With r2SCAN, we obtain for Cd2OSe (Pnma, No. 62) a formation energy of -0.90 eV per atom.
Calculations on Mg5Ag4Ge (P4/mmm) with r2SCAN yield an imaginary dielectric function ε2 (interband only) at 0.5 eV of 77, an imaginary dielectric function ε2 (interband only) at 0.75 eV of 34, an imaginary dielectric function ε2 (interband only) at 1 eV of 44, an imaginary dielectric function ε2 (interband only) at 1.25 eV of 35, an imaginary dielectric function ε2 (interband only) at 1.5 eV of 16 and an imaginary dielectric function ε2 (interband only) at 2 eV of 18.
Calculations on Zr3NiGe3 (C2/m) with r2SCAN yield an ωp of 2.23 eV, a Fermi velocity vF (rms) of 2.55 ×10⁵ m/s, an electrical resistivity times electron MFP of 29.1 ×10⁻¹⁶ Ω m², a lowest plasma frequency ωp of 2.01 eV, a highest plasma frequency ωp in any direction of 2.38 eV and a resistivity–mean free path product along the best axis of 27.1 ×10⁻¹⁶ Ω m².
Calculations on WNiPt (Imm2) with r2SCAN yield a calculated band gap with SOC of 0.00 eV.
With r2SCAN+rVV10 shifted to the HSE06 gap, we obtain for TlRbSe3 (Cmc2_1, No. 36) a calculated onset–gap separation (E_onset − E_gap) of 0.15 eV, a direct optical absorption onset E_onset at 10 μm⁻¹ of 1.86 eV, an absorption coefficient at 589 nm from direct transitions of 13 per μm and a η_max of an ideal 0.5 μm thick solar cell (direct transitions only) of 28.4 %.
With HSE06, we obtain for RuPtIn2 (P4/mmm) a calculated VBM–CBM gap of 0.00 eV.
Calculations on Cu2BeSiTe4 (I-42m) with r2SCAN+rVV10 shifted to the HSE06 gap yield a long-wavelength limit of the optical refractive index n∞ of 3.12, a high-frequency dielectric constant ε∞ of 9.73, a refractive index at 589 nm of 3.25, a long-wavelength birefringence of 0.098, a refractive-index anisotropy at 589 nm of 0.438 and a direct optical absorption onset E_onset at 1 μm⁻¹ of 1.15 eV.
With r2SCAN, we obtain for YNiCuSn (F-43m) an unscreened free-electron (Drude) plasma energy of 3.80 eV, a lowest plasmon energy of 14.35 eV, a −Re(ε)/Im(ε) at a wavelength of 633 nm of 0.25, a solar energy absorption of an opaque layer of 46 %, a luminous transmittance of a 10 nm thick film of 29 % and an average interband ε₂ between 800 and 2500 nm of 28.
Calculations on Ba4NS (C2/m, No. 12) with r2SCAN+rVV10 yield a logarithmic derivative of the magnetic moment with respect to volume of -1.41 and a B of 18.7 GPa.
Calculations on Ag2NaRb3H6 (P-3m1, No. 164) with r2SCAN yield a principal component of the electric field gradient at the sodium site of -0.193 ×10²¹ V/m², a quadrupole asymmetry parameter for sodium of 0.00, a Na quadrupolar coupling magnitude of 0.485 MHz, a highest-frequency Na NQR line of 0.243 MHz, a principal component of the electric field gradient at the silver site of 36.1 ×10²¹ V/m² and a quadrupole asymmetry parameter for silver of 0.00.
With r2SCAN, we obtain for PtFrAtO6 (P312, No. 149) an energy above the convex hull of 64 meV/atom, a D_calc of 6.93 g/cc and a ΔHf (incl. SOC) of -0.599 eV per atom.
With r2SCAN, we obtain for TaSrBa2O6 (C2/m, No. 12) a N(EF) including spin-orbit coupling of 0.64 per eV per atom.
With r2SCAN+U, we obtain for CoGa2GeO6 (C2/c) a net magnetization of 0.00 μ_B/atom.
With HSE06, we obtain for Cr2CdYO8 (I-4m2, No. 119) a magnitude of the largest Cr magnetic moment within atomic spheres of 0.78 μ_B.
Calculations on LaBa2F6 (Immm, No. 71) with r2SCAN yield an avg. Bader charge (Ba) of 1.59 e, an avg. Bader charge (La) of 2.22 e and an avg. Bader charge (F) of -0.86 e.
With HSE06, we obtain for pyrochlore Mn2Y2O7 a magnitude of the largest Mn magnetic moment within atomic spheres of 2.72 μ_B.